First-principles data

| Crystal | Symmetry | Case | Functional | Remark | Result |
|---|---|---|---|---|---|
| CN | Pnnm | -1% uniaxial strain along [010] | MACE-MPA-0+D3(BJ) (machine-learned potential) | - | energy relative to the unstrained cell 0.689 meV/atom; uniaxial stress, positive in tension -3.643 GPa |
| strontium aluminum niobate | No. 87 | uniaxially strained by +1.2% along [110] | r2SCAN | doubtful | energy relative to the unstrained cell 1.292 meV/atom; uniaxial stress, positive in tension 2.876 GPa |
| BAl4As4Sb | No. 119 | strained +4.5% in shear between [100] and [001] | r2SCAN | - | energy relative to the unstrained cell 7.667 meV/atom; shear stress 2.459 GPa |
| CoPdNi2 | No. 160 | biaxial ε_∥ = -1.2%, (0001) plane | PET-OMat-S (machine-learned potential) | - | energy relative to the unstrained cell 4.264 meV/atom; mean in-plane stress, positive in tension -4.818 GPa |
| In3GaP3As | No. 6 | biaxial ε_∥ = -0.75%, (001) plane | r2SCAN | - | energy relative to the unstrained cell 1.221 meV/atom; mean in-plane stress, positive in tension -1.053 GPa |
| Ca3Cd2Cu2As4 | No. 164 | biaxial ε_∥ = -0.75%, (11-20) plane | PBEsol | - | energy relative to the unstrained cell 0.931 meV/atom; mean in-plane stress, positive in tension -0.958 GPa |
| ScIn2N3 | P-3m1 | -1.5% biaxial strain in the (0001) plane | r2SCAN | - | energy relative to the unstrained cell 8.277 meV/atom; mean in-plane stress, positive in tension -6.999 GPa |
| PdIn2 | I4/mcm | +1.6% biaxial strain in the (100) plane, other dimensions held | PBEsol | - | energy relative to the unstrained cell 6.247 meV/atom; mean in-plane stress, positive in tension 2.951 GPa |